DFT results

DFT (PBEsol) gives $\mathrm{V_{P}}$ (q = 0) (site 2 of 3) in Al1 As1 Ga3 P3 (R3m) (32-atom cell) a mean outward shift of the defect site's first shell of neighbours of -0.112 Å and a largest shift of a host atom of 0.311 Å.

DFT (PBEsol) predicts that the (110) surface of La1 O1 S1 (Cmce) (10.7 Å film) has an ionization potential of 3.5 eV.